{"compound": "LaYNi4In2", "space_group": "P-6m2", "method": "DFT (LDA)", "volume [Å³/atom]": 17.5}
{"compound": "ZrCu2In", "space_group": "Fm-3m", "system": "at 2 GPa", "method": "DFT-PBEsol", "bulk modulus [GPa]": 142}